Computed values

| Crystal | System | Theory | Number of severed backbonds in the slab cell |
|---|---|---|---|
| initially unpassivated aluminum (110) surface with chlorine adsorbed to an areal density of 4.4 atoms/nm² | A = 0.90 nm² per surface cell | r2SCAN+rVV10 | 0.0 |